reaction Ru(Me-amd)2(CO)2* → Ru(Me-amd)2(CO)* + CO* on Ru(0001) precovered with 5.0 CH3 per nm², 1.59 nm² cell, Me-amd: N,N'-dimethylacetamidinate by optB88-vdW//rev-vdW-DF2 (remark: the same calculation in rev-vdW-DF2 missed its lab check on clean surfaces' barriers) → intrinsic activation energy of the surface step, from the adsorbed reactant 0.57 eV
the reaction MoOCl3* → MoCl3* + O* on Mo(110) precovered with 3.6 C2H5 per nm², 1.12 nm² cell by rev-vdW-DF2 (remark: this method missed its lab check on clean surfaces' barriers; it may split as it lands; the layer rearranges into a higher form than its reference, and a lower one may exist; only an estimate, as no saddle converged) → intrinsic activation energy of the surface step, from the adsorbed reactant 0.28 eV
CHC* → C2* + H* step on Al-terminated D0₂₃-ZrAl3(110) by r2SCAN+rVV10//rev-vdW-DF2 (remark: the same calculation in rev-vdW-DF2 missed its lab check) → intrinsic activation energy of the surface step, from the adsorbed reactant 0.98 eV
the reaction Hf(cyclo[CCHCHCHCH])(NH)* → Hf(cyclo[CCHCHCHCH])* + NH* on Hf/N-terminated HfN(100) by rev-vdW-DF2 (remark: this method missed its lab check) → intrinsic activation energy of the surface step, from the adsorbed reactant 2.35 eV
elementary step CH4* → CH3* + H* on the Al/Cu-terminated θ-CuAl2(101) surface by rev-vdW-DF2 (remark: this method missed its lab check) → intrinsic activation energy of the surface step, from the adsorbed reactant 1.62 eV, Ea,app (from the gas-phase reactant) 1.50 eV
reaction Ru(chd)(CO)3* → Ru(cyclo[CH2CHCHCHCHCH])(CO)3* + H* on Al-terminated RuAl(100) precovered with 22.3 Ru per nm², 1.61 nm² cell, chd: 1,3-cyclohexadiene by optB88-vdW//rev-vdW-DF2 (remark: the same calculation in rev-vdW-DF2 missed its lab check on clean surfaces' barriers; the surface itself rearranges; the layer rearranges into a higher form than its reference, and a lower one may exist; an adsorbate's ring lies on the surface, and has nearly left its metal; it may split as it lands; the program warned about an electronic state; the search may have missed a lower arrangement of the layer; further bonds break past the saddle) → intrinsic activation energy of the surface step, from the adsorbed reactant 0.34 eV
the reaction cyclo[C(CH2CH3)CH2CH2CHCH]* → EtCpH* + H* on Al-terminated NiAl(100), EtCpH: 1-ethylcyclopentadiene by rev-vdW-DF2 (remark: this method missed its lab check; the barrier may be too low, as DFT didn't follow the whole path) → intrinsic activation energy of the surface step, from the adsorbed reactant 0.86 eV
dissociation of adsorbed HCOOH into adsorbed COOH and H on F-precovered Rh(111) (9.9 F atoms per nm²), lateral cell area: 1.01 nm² by rev-vdW-DF2 (remark: this method missed its lab check on clean surfaces' barriers; the barrier may be too high, as the path starts above the reactants' lowest state) → intrinsic activation energy of the surface step, from the adsorbed reactant 1.08 eV, transition-state energy relative to the separately adsorbed products 0.82 eV